DFT results

## ScAlTe2 (P-6m2), 2 + 2 superlattice
PBEsol results
energy of formation: -0.69 eV per atom

## MnCu₄ZnGa₂ (P4/mmm)
MACE-MPA-0 (machine-learned potential) results
energy of formation: -0.07 eV per atom

## Er2B3C2 (Cmmm)
PBEsol results
energy of formation: -0.52 eV per atom

## TiGaRuIr (R3̄m), superlattice with 4/4 periodicity
r2SCAN results
energy of formation: -0.75 eV per atom

## Hf₄Ga₂BC (R3m), superlattice with 1/1 periodicity
PET-OMat-S (machine-learned potential) results
energy of formation: -0.60 eV per atom

## AuInGeSe₂S₂ (C2), superlattice with 1/1 periodicity
PBEsol results
energy of formation: -0.30 eV per atom

## HfTiSeTe₃ (Pm)
HSE06+D3(BJ) results
remark: doubtful: it includes the strain energy of another functional's geometry
energy of formation: -0.98 eV per atom

## Sr₂LiAgIn₄Sn₂ (Amm2), superlattice with 1/1 periodicity
vdW-DF-cx results
remark: doubtful: it includes the strain energy of another functional's geometry
energy of formation: -0.41 eV per atom

## BaCoRhAsP (C222), superlattice with 1/1 periodicity
AM05 results
remark: doubtful: it includes the strain energy of another functional's geometry
energy of formation: -0.81 eV per atom

## BaSrCaIn₂Sb₄ (Cm), superlattice with 1/1 periodicity
PBEsol results
energy of formation: -0.70 eV per atom

## Hf₄Co₂NiPt (P1̄), superlattice with 2/2 periodicity
r2SCAN results
energy of formation: -0.58 eV per atom

## Y₄Ru₂Zn₂BC (P4/mmm), superlattice with 1/1 periodicity
r2SCAN+SOC results
remark: doubtful: it includes the strain energy of another functional's geometry
energy of formation: -0.42 eV per atom